Computed values

r²SCAN run on Cu4SO (P-43m, #215) finished: harmonic mean of the directional hole effective masses = 0.437 mₑ, GH = 2.51 GPa, VRH Young's modulus = 7.45 GPa, elastic stiffness coefficient c11 = 102.4 GPa, elastic stiffness coefficient c12 = 92.34 GPa, elastic stiffness coefficient c44 = 1.51 GPa